Within LAK, K₂SiBr₆ (I4/m, tetragonal) is found to have an electron effective mass of 0.49 m_e.